Within PBE0-D3(BJ), gaseous SiPhF3 is found to have a total dipole moment of 3.19 D, a HOMO level of -7.89 eV, a calculated HOMO–LUMO gap of 6.63 eV, a ZPE of 265.0 kJ/mol, a S°_298 of 397 J/(mol K) and a harmonic wavenumber of the strongest infrared band of 863 cm⁻¹. Lanthanum on a lattice site (LaAl) in aluminum (Fm-3m) was studied in PBEsol + defect scattering theory, where its residual resistivity per atomic percent in the dilute limit equals 5.55 μΩ cm per at.%. gaseous TiF2Cl (name: chlorodifluorotitanium) was studied in ωB97X-D3(BJ), where its charge on the Ti atom from Hirshfeld population analysis (HPA) equals 0.69 e, its Hirshfeld net atomic charge on each fluorine equals -0.25 e, its charge on the Cl atom from Hirshfeld population analysis (HPA) equals -0.19 e, its Ti Hirshfeld spin population equals 0.99, its Hirshfeld spin population ρ_spin of each F equals 0.00 and its Cl Hirshfeld spin population equals 0.01. Within RPBE at r2SCAN's lattice, the fluorine-carbon pair (FO–CSi) in α-quartz silica (P3_221) (charge -1, C1 symmetry, local vibrational mode: the 2nd highest of 3, in a phonon gap) (remark: its lab check passed, but had no case like this) is found to have a harmonic vibrational wavenumber of 893 cm⁻¹. Within r2SCAN on r2SCAN+rVV10 geometries, one CO2 molecule in amorphous organosilicate dielectric (SiCOH) averaging 0.67 methyl groups per silicon atom (simulated as Si27C18O45H54) (most stable location in one simulation box, center-to-nearest-atom distance in undisturbed glass: 2.54 Å, shortest contact: O···H 2.63 Å) (remark: not checked against measurements; the glass is a bond-switching model) is found to have a solution energy (relative to the free gas, negative if bound) of -0.21 eV. Within harmonic transition-state theory on optB88-vdW//rev-vdW-DF2, the reaction CH2* + O* → CH* + OH* on Co(0001) (remark: the same calculation in rev-vdW-DF2 missed its lab check on barriers) is found to have a log₁₀(k1/s⁻¹), forward step, per site with θ = 1 for each adsorbed reactant, T = 200 °C of 1.9, a log₁₀(k1/s⁻¹), forward step, per site with θ = 1 for each adsorbed reactant, T = 300 °C of 3.8, a log₁₀(k1/s⁻¹), forward step, per site with θ = 1 for each adsorbed reactant, T = 400 °C of 5.2 and a log10 of the backward rate constant in site⁻¹ s⁻¹ at 300 °C and unit coverages of 3.4. An O atom (neighbours Ga at 1.95 Å (which has 4 O), Ga at 1.99 Å (5 O), Zn at 2.01 Å (4 O), In at 2.23 Å (5 O)) in InGaZnO4 (amorphous, quench rate = 270 K/ps) (pristine, quenched model 4, 1 eV broadening, energies calibrated against the measured ZnO peak) was studied in LAK with a full core hole on r2SCAN geometries (remark: not checked against measurements; a learned potential made the glass), where its oxygen K-edge photoabsorption cross section at peak 1 of 3 equals 0.99 Mb, its oxygen K-edge photoabsorption cross section at peak 2 of 3 equals 0.83 Mb and its absolute height of the 3rd of 3 oxygen K-edge absorption peaks equals 0.37 Mb. Within r2SCAN+rVV10//rev-vdW-DF2, the reaction CHCHO* → C2H2* + O* on W(110) (remark: not checked against measurements) is found to have a reaction energy E_rxn, non-interacting separate adsorbates of -2.87 eV. A Ga atom (neighbours O at 1.82, 1.84 and 1.84 Å; nearest metal Ga at 3.16 Å; 1.8 Å from the defect) with the most spin in its sphere at an O vacancy (charge +1; the missing O was bonded to 1 In and 2 Ga; nearest metals Ga at 1.8 Å, In at 2.1 Å, Ga at 2.6 Å, Ga at 3.4 Å and Ga at 3.7 Å) in amorphous In-Ga-Zn oxide (In:Ga:Zn = 2:3:1) was studied in r2SCAN (remark: not checked against measurements; a learned potential made the glass; this method's Ga and In couplings were 30 to 70% too small in two measured radicals; the isotropic part lacks core polarization; this form is never the stable one in HSE06), where its Fermi contact term of the ⁶⁹Ga nucleus equals 945 MHz, its ⁶⁹Ga principal HFCC (smallest in magnitude) equals 897 MHz, its ⁶⁹Ga HFC tensor principal value of intermediate magnitude equals 900 MHz and its ⁶⁹Ga hyperfine principal value (largest in magnitude) equals 1039 MHz. An H atom (of a hydroxyl; nearest O at 0.985 and 1.76 Å; its O has In at 2.06 Å (which has 6 O), In at 2.17 Å (6 O)) at interstitial H (charge -1; as a hydroxyl; nearest metals In at 2.5 Å, In at 2.6 Å, In at 2.6 Å, Ga at 2.9 Å and In at 3.0 Å) in non-crystalline In–Ga–Zn oxide with [In]:[Ga]:[Zn] = 1:2:1 was studied in r2SCAN (remark: such values missed their lab check, which had only other elements; a learned potential made the glass; it may ionize in a larger cell; metals trap two of the electrons, and in HSE06 such forms are almost never as stable as charge +1; includes a lasting rearrangement of the glass), where its NQCC C_Q for ²H equals 0.229 MHz and its electric field gradient asymmetry parameter equals 0.10. Methoxo(methyl)bis(methylcyclopentadienyl)hafnium adsorbed on a full inhibitor layer of acetylacetone (enol) (bound by Hacac → C5H7O2* + ½ H2; 2.7 per nm²) on pristine Cu(111) (simulation cell cross-section 1.48 nm²) was studied in rev-vdW-DF2//r2SCAN+rVV10 (remark: not checked against measurements; the inhibitors move aside, over an unknown barrier), where its molecular E_ads, negative for exothermic adsorption equals -0.53 eV. Within DD-RSH-CAM, interstitial F in Dy2O3 (Ia-3) (remark: a lower state may be missing; the host's gap may be too wide; this method missed its lab check; 4f levels left out) is found to have an E(0/-1) - E_VBM of 1.60 eV and an E_CBM - E(0/-1) of 5.13 eV. anatase TiO2 with 2 Ga for Ti and 1 O vacancy in 8 formula units (lowest arrangement found, stress-free, space group C2/m, the ideal anatase cell's axes a ≤ b, single domain at 0 K and fixed strain) was studied in PBEsol (remark: the same calculation in r2SCAN+rVV10 missed its lab check; the anatase cell is probably only metastable), where its b-axis relative permittivity between −1 and +1 MV/cm equals 36.5, its field-induced polarization along b at 1 MV/cm equals 3.14 μC cm⁻² and its energy storage density at 1 MV/cm along b equals 1.55 J/cm³. Glide on (11-22) with slip vector 1/3[-1-123] in magnesium (P6_3/mmc) was studied in LDA on r2SCAN geometries (remark: not checked against measurements), where its unstable stacking fault energy γ_usf with relaxation only normal to the slip plane equals 544 mJ/m². a single oxygen vacancy with an added NH unit near the amorphous HfO2/amorphous InGaZn4O7 heterointerface (0.6 angstroms inside the InGaZn4O7 (amorphous) from interface 1) was studied in HSE06 (remark: one site in one model; a nearby site is lower; a lower state of another sort isn't counted; includes a wider rearrangement of the stack; a lower structure may be missing; the passivant doesn't stay bonded at the defect; not checked against measurements), where its passivation energy relative to N2 and H2 molecular reservoirs (negative = exothermic), EF at midgap of amorphous InGaZn4O7 equals 0.76 eV and its passivation reaction energy (negative if exothermic) from NH3, releasing H2, Fermi level at mid-gap of amorphous InGaZn4O7 equals 1.87 eV. gaseous Rh(O2CH)2 (name: bis(formato)rhodium) was studied in CCSD(T)//ωB97X-D3(BJ) (remark: not checked against measurements), where its ionization energy without geometry relaxation equals 9.41 eV, its EA_v equals 1.98 eV, its adiabatic electron affinity equals 2.05 eV and its vertical photodetachment energy of the anion equals 2.31 eV.